{"compound": "a-Al2O3 surface, F surface density 7.2 nm⁻²", "system": "ligand transfer F* + Hacac → acac* + HF, which hands acac to a top Al atom (originally bonded to 2 O and 2 F), A = 1.11 nm² per surface cell", "method": "r²SCAN+rVV10", "remark": "one patch of a glass that a learned potential made; the surface is metastable, as it has a lower form", "length of the O–Al bond formed in the reaction, in the product geometry [angstrom]": 1.83}